Simulation summary

Ru(CH3)2Cl2 + Al(CH3)3 → Ru(CH3)3Cl + Al(CH3)2Cl (gas-phase ligand exchange) by ωB97M-V//ωB97X-D3(BJ) (remark: not checked against measurements) → H(products) − H(reactants) at 298 K -83.8 kJ/mol, ΔrG(100 °C, 1 bar) -77.0 kJ/mol, ΔrG(200 °C, 1 bar) -76.1 kJ/mol, ΔrG(300 °C, 1 bar) -75.2 kJ/mol, ΔrG(400 °C, 1 bar) -74.6 kJ/mol
antipolar orthorhombic (Pbca) HfO2 with Ca on 6.25% of the cation sites and compensating vacancies on 3.12% of the O sites, clamped to the polar phase's (001) plane at -2% biaxial strain, in its own lowest orientation, one quasi-random Hf30Ca2O62 cell by r²SCAN+rVV10 (remark: not checked against measurements) → relative energy with respect to the ferroelectric Pca2_1 film -52.2 meV per formula unit
cadmium telluride (CdTe), interstitial F diffusion, path: the lowest for long-range travel, charge -1 by DFT-r2SCAN (remark: not checked against measurements) → migration barrier at a hydrostatic volumetric strain of -1.5% 0.956 eV, migration barrier at a hydrostatic volumetric strain of +1.5% 0.980 eV, diffusion barrier with -2% equibiaxial strain applied in the (001) plane (most favourable orientation) 0.902 eV, diffusion barrier with +2% equibiaxial strain applied in the (001) plane (most favourable orientation) 0.904 eV, Em under [110] uniaxial stress at -1% strain (most favourable orientation) 0.953 eV, Em under [110] uniaxial stress at +1% strain (most favourable orientation) 0.928 eV
hydrogen-passivated Si0.5Ge0.5(100)-2×1 surface (one H on each dimer atom), C atom (in C4H9O; bonded to 3 H and C; one of 3 alike) of reacted tBuOH (split into C4H9O (on Si) and H (on Ge)), adsorption density 0.82 nm⁻² by HSE06 ΔSCF on r²SCAN+rVV10 geometries (remark: not checked against measurements; one random arrangement of the alloy; other products may be lower) → core-level C 1s binding-energy shift (relative to C bonded to 3 H and C in gaseous tBuOH) -1.01 eV
pentatitanium trisilicide (Ti5Si3) (space group P63/mcm, no. 193), O at a vacancy of Si near Si on Ti's site, in place of one Ti atom on the 4d site by DFT-PBEsol (remark: not checked against measurements; probably only metastable against splitting into two defects) → formation energy relative to that of interstitial O next to a vacancy of Ti, vacancy on the 4d Ti site -0.39 eV
gas-phase ion-pair formation e⁻ + NMe2Pr → nPr⁻ + NMe2⁺ (rearranged) + e⁻, parent molecule: N,N-dimethylpropylamine by B2GP-PLYP-D3(BJ)//ωB97X-D3(BJ) (remark: not checked against measurements) → minimum energy thermochemically required for the reaction at 0 K 9.07 eV
dissociation of adsorbed NbI5 into adsorbed NbI4 and I on the H-covered, Si-terminated NbSi2(10-12) surface (9.8 H nm⁻²), in-plane cell area 1.53 nm² by rev-vdW-DF2 (remark: this method missed its lab check on clean surfaces' barriers; the surface itself rearranges; the layer rearranges into a higher form than its reference, and a lower one may exist) → barrier height from the adsorbed reactant to the transition state 0.23 eV, ΔEa,app (covered − clean), with gas-phase reference states 1.33 eV
amorphous ternary oxide containing indium and zinc in a mole ratio of 2 to 1, O atom (bonded to 3 In and 1 Zn; 3.24 Å from the defect) at an O vacancy holding one H (charge +1; as H on metal; the missing O was bonded to 4 In; nearest metals In at 2.1 Å, In at 2.2 Å, In at 2.4 Å, In at 2.8 Å and Zn at 3.7 Å) by LAK on r²SCAN geometries (remark: such values missed their lab check; a learned potential made the glass; the structure isn't a minimum in HSE06) → ¹⁷O C_Q -1.97 MHz
one zinc atom adsorbed on the bare (0001) face of β-phase Si3N4, adsorption only, no surface reaction by DFT-PBEsol (remark: the same calculation in r2SCAN+rVV10 missed its lab check; the intact adatom is only metastable; the surface is metastable, as it has a lower form) → −E_ads, relative to the free atom (positive for stable adsorption) 1.67 eV
reaction AlCpCl* → Al(Cp)* + Cl* on Al-terminated NiAl(100) by RPBE//rev-vdW-DF2 (remark: this method puts whole depositions too far uphill; an adsorbate's ring lies on the surface, and has nearly left its metal) → energy change of the surface reaction, each species adsorbed on its own -0.17 eV
monoclinic zirconia, C_i center by r²SCAN with HSE06 band edges (remark: a lower state may be missing; such peaks were too low in GaN) → PL band maximum ħω_max for radiative capture of a VBM hole in charge state -2 2.25 eV
bare monoclinic HfO2(001), surface O atom (bonded to Hf, and to C of the adsorbate; 0.6 Å above the adsorbate-free surface's top heavy atom) beside intact adsorbed Mo(CO)6, coverage 0.95 per nm² by r²SCAN+rVV10 (remark: the surface is metastable, as it has a lower form; a bond of the surface opens) → O–Hf bond length 2.07 Å, bond length between surface O and adsorbate C 1.27 Å
interstitial H in amorphous In-Ga-Sn-Zn oxide (In:Ga:Sn:Zn = 2:1:1:2), charge -1, with H bonded to Zn at 1.75 Å, In at 1.76 Å, and 2.31 Å from the nearest O by DFT-r2SCAN (remark: a learned potential made the glass; this method's wavenumbers just missed their lab check) → highest-frequency H vibrational mode (harmonic) 1803 cm^-1, Bader charge of H -0.40 e
aqueous Si-O scission with the HF/H3O⁺ pair as the etchant (SiF3-OSiF3 cluster for SiO2), associative reaction path, 1 M etchant as a preformed complex, 3 added explicit waters by ωB97M-V/SMD//B3LYP-D4 (remark: this method missed its lab check) → gas-phase electronic energy component of the Gibbs free energy of activation at 25 °C 141.5 kJ/mol, solvation contribution to the Gibbs free energy of activation (implicit solvent, 25 °C) -193.6 kJ/mol, ZPE part of the Gibbs barrier (25 °C) 17.0 kJ/mol, thermal enthalpy correction to ΔG‡ (excluding ZPE) at 25 °C -4.1 kJ/mol, −TΔ‡S (25 °C) 69.1 kJ/mol
Ge(111) with one Br bonded to every outermost Ge atom, etch step (*Ge)3GeBr + HCl(g) → (*Ge)2GeBrCl + *GeH (HCl breaking the Ge-Ge back bond), surface area of 1.25 nm² per cell by transition-state theory on r²SCAN+rVV10 (remark: this method missed its lab check on barriers) → log10 of the rate per vacant site in s⁻¹ for barrier crossing from the gas phase, 1 Torr and 25 °C -49.8, log10 of the rate per vacant site in s⁻¹ for barrier crossing from the gas phase, 1 Torr and 250 °C -27.3, log10 of the rate per vacant site in s⁻¹ for barrier crossing from the gas phase, 1 Torr and 600 °C -15.3, common logarithm of the elementary-step rate constant in s⁻¹ at 25 °C, referenced to the adsorbed state -44.0, common logarithm of the elementary-step rate constant in s⁻¹ at 250 °C, referenced to the adsorbed state -20.5
molybdenum disilicide (MoSi2) (space group I4/mmm, no. 139), unsupported 1.13-nm-thick nanosheet with (110) faces, made, slab of 5 atomic layers, ordered Cl adlayer (5.6 atoms/nm²) on the top surface, 300 K, transport along [1-1-1] by RPBE on rescaled r²SCAN geometries (remark: not checked against measurements) → G_ball/W (ΔEF = -0.2 eV) 5.50 G₀/nm, G_ball/W (ΔEF = -0.1 eV) 5.24 G₀/nm, G_ball/W (ΔEF = +0.1 eV) 5.52 G₀/nm, G_ball/W (ΔEF = +0.2 eV) 5.27 G₀/nm